{"formula": "Zr4ZnO2", "sg": "P21/m", "case": "neutral Zn interstitial, 28-atom cell, from the pure elements", "xc": "HSE06 hybrid DFT", "remark": "doubtful: it includes the strain energy of another functional's geometry", "defect formation energy [eV]": 3.8}
{"formula": "trigonal Rb3K3Cd6As5P", "sg": "P31m, trigonal", "xc": "LAK", "remark": "doubtful: it includes the strain energy of another functional's geometry", "energy of formation [eV per atom]": -0.5}
{"formula": "ZrTi2SnSe8", "case": "neutral Ti vacancy in a sheet, 24-atom cell, from the pure elements", "xc": "DFT-LDA", "remark": "doubtful: it includes the strain energy of another functional's geometry", "defect formation energy [eV]": 4.8}
{"formula": "In3Al3P4As2", "sg": "P3m1", "case": "neutral P vacancy (site 2 of 4), 36-atom cell", "xc": "r2SCAN meta-GGA", "remark": "doubtful: the moment doesn't fit the electron count, so bands are partly filled on this k-mesh", "calculated gap between filled and empty levels [eV]": 0.000}
{"formula": "tetragonal MnFeAl2", "sg": "I-4m2, tetragonal", "xc": "DFT-LDA", "density of states within about 0.2 eV of the Fermi level [states/eV per atom]": 0.919, "mean Fermi velocity [10⁵ m/s]": 2.568, "spin polarisation near the Fermi level [%]": -32.10, "largest spin moment on one atom [μB]": 2.244}
{"formula": "Cd4ZnS5", "sg": "I-4", "case": "As substituting for S (next to 4 Cd), 1 in 15", "xc": "HSE06 hybrid DFT", "calculated widest gap near the Fermi level [eV]": 1.036, "calculated gap between filled and empty levels [eV]": 0.574, "net spin moment of the cell [μB]": 1, "largest spin moment on one atom [μB]": 0.304}
{"formula": "orthorhombic Pd5CuSn2", "sg": "Pbam, orthorhombic", "case": "point defect V_Pd× (site 3 of 3), 32-atom supercell, elemental reference states", "xc": "MACE-MPA-0 (machine-learned potential)", "defect formation energy [eV]": 1.3}
{"formula": "MnNi4Ge6", "sg": "I-42m", "xc": "r2SCAN meta-GGA", "lattice constant a [Å]": 6.226, "lattice constant c [Å]": 8.509, "density [g/cm³]": 7.305, "mean distance to the nearest neighbour [Å]": 2.352, "mean distance from Ge to its 4 nearest neighbours [Å]": 2.397}